formula & space group & case & theory & remark & result \\
\hline
the gas-phase dissociative ionization e⁻ + AsCl2(NEt2) → AsCl(NEt2) + Cl⁺ + 2 e⁻ & - & - & r2SCAN-D4//ωB97X-D3(BJ) & not checked against measurements & thermochemical threshold energy at 0 K 16.33 eV \\
amorphous Ga-Zn oxide (Ga:Zn = 1:5) & - & Zn atom (neighbours O at 1.88, 1.98 and 2.04 Å; H at 1.60 Å; nearest metal Zn at 2.79 Å; 1.6 Å from the defect) at an O vacancy holding one H (charge 0; as H on metal; the missing O was bonded to 4 Zn; nearest metals Zn at 1.7 Å, Zn at 2.1 Å, Zn at 2.2 Å, Zn at 2.7 Å and Ga at 3.2 Å) & r2SCAN & a learned potential made the glass; it may ionize in a larger cell; this form is never the stable one in HSE06 & net s spin on the atom (in its PAW sphere) 0.014 electrons; net p spin on the atom (in its PAW sphere) 0.016 electrons; net d spin on the atom (in its PAW sphere) 0.002 electrons \\
Cl/Si(100) adatom system (clean substrate, p(2×2) asymmetric-dimer model) & - & coverage 0.85 per nm² & RPBE-D3//r2SCAN+rVV10 & the same calculation in r2SCAN+rVV10 missed its lab check & adsorption energy (negative if bound) -3.69 eV; adsorption energy (against half a free Cl2 molecule) -2.40 eV \\
tetragonal KNbO$_{3}$(001) thin film (space group P4mm) with palladium (001) top and bottom electrodes shorted together & - & 16 cation planes thick, ending in NbO2 below and KO above, fcc Pd strained to fit the film, abrupt single-domain model, polarized toward the top interface & LDA on r2SCAN+rVV10 geometries & not checked against measurements; carriers spilled into the film in r2SCAN+rVV10, so barriers and fields reflect a pinned band edge, not the interface & out-of-plane electric field in the film (negative if it opposes the polarization) 1.6 MV/cm \\
amorphous InGaZnO_x (In/Ga/Zn molar ratio 1/3/6) & - & O atom (bonded to 4 Zn; 3.68 Å from the defect) at an O vacancy (charge 0; the missing O was bonded to 1 Ga and 3 Zn; nearest metals Ga at 1.6 Å, Zn at 1.6 Å, Zn at 1.9 Å, Zn at 2.5 Å and Zn at 3.3 Å) & r2SCAN & not checked against measurements; a learned potential made the glass; with the core hole its sign may differ & initial-state O 1s binding-energy shift (relative to its element's mean in the defect-free film) -0.14 eV; initial-state O 1s binding-energy shift (relative to the same atom without the defect) 0.07 eV \\
reaction NH2* + NH* → NH3* + N* on N/Ti-terminated TiN(100) & - & - & rev-vdW-DF2 & - & N-H distance in the transition state (breaking bond) 1.23 Å; N-H distance in the transition state (forming bond) 1.40 Å; magnitude of the transition state's imaginary frequency (rigid slab) 1021 cm-1; net Bader charge on the adsorbate in the transition state -0.93 e; zero-point correction to the forward barrier -0.02 eV \\
gas-phase reaction Te(hmds)2 → Te(hmds) + hmds & - & hmds: bis(trimethylsilyl)amido & PBE0-D3(BJ) & - & Te-N distance to the leaving ligand in the reactant 2.032 Å; total Wiberg-Mayer bond order to the leaving ligand 0.87; relaxed force constant of the bond that breaks 259 N/m; Bader charge on the leaving ligand in the reactant -0.46 e; electronic dissociation energy to unrelaxed fragments 269 kJ/mol \\
hydroxylated wurtzite ZnO(0001) with 5.6 bridging OH per nm², after adsorbing 0.9 HCl per nm² & - & 1.08 nm² cell & r2SCAN+rVV10 & a rebuilt layer, which a real surface needn't reach; the polar slab has an unscreened field & mean Bader charge before the modification (surface O bonded to 1 H of the added atoms) -1.25 e; mean Bader charge after the modification (surface O bonded to 1 H of the added atoms) -1.27 e; mean length of the intact back bonds to Zn before the modification (surface O bonded to 1 H of the added atoms) 2.091 Å; mean length of the intact back bonds to Zn after the modification (surface O bonded to 1 H of the added atoms) 2.010 Å \\
ZnGaInO$_{4}$ & P2/m & vacancy on the In sublattice adjacent to Ga on the Zn site, Ga and Zn ordered in rows, charge -1, spin 1/2, on the In site with 6 O at a mean 2.19 Å, about Cs symmetry, nucleus: Ga with 5 O at 1.85 to 2.17 Å, 4.63 Å from the atom with the most spin, mean of 2 alike & HSE06 & the isotropic part lacks core polarization & principal ⁶⁹Ga hyperfine value (smallest in size) -2.30 MHz; principal ⁶⁹Ga hyperfine value (middle in size) -3.01 MHz; principal ⁶⁹Ga hyperfine value (largest in size) -3.10 MHz \\
F* on Co(0001) with 1 ML H* in fcc hollows & - & coverage 1.19 per nm² & r2SCAN+rVV10 & at best metastable, as a reacted form is lower in r2SCAN+rVV10 & deformation energy of the surface 0.86 eV; interaction energy of the deformed adsorbate and surface -4.19 eV; nonlocal dispersion term of the adsorption energy -0.10 eV; zero-point energy change on adsorption 0.05 eV; highest harmonic wavenumber of the adsorbate 404 cm-1 \\
short-circuited metal-ferroelectric-metal stack of orthorhombic Pca2_1 HfO$_{2}$(001) with SrO-terminated SrVO$_{3}$(001) on both sides & - & 8 cation planes thick, cubic perovskite SrVO3 strained to fit the film, abrupt single-domain model, polarization counted from cubic fluorite, planes counted from the interface that the polarization points away from & r2SCAN+rVV10 & not checked against measurements; the electrode is strained by up to 7.2% & density of states at the Fermi level in cation plane 7 0.00022 per eV per cation; density of states at the Fermi level in cation plane 8 0.0082 per eV per cation \\
gaseous CH2NH & - & 10 Pa in 100 Pa of N2 & unimolecular rate theory on PBE0-D3(BJ) & the same calculation in ωB97M-V missed its lab check on main-group rates & log10 of an upper bound on the total one-step unimolecular decomposition rate in s⁻¹ (100 °C) -36.4; log10 of an upper bound on the total one-step unimolecular decomposition rate in s⁻¹ (200 °C) -26.1; log10 of an upper bound on the total one-step unimolecular decomposition rate in s⁻¹ (300 °C) -19.4; log10 of an upper bound on the total one-step unimolecular decomposition rate in s⁻¹ (400 °C) -14.7 \\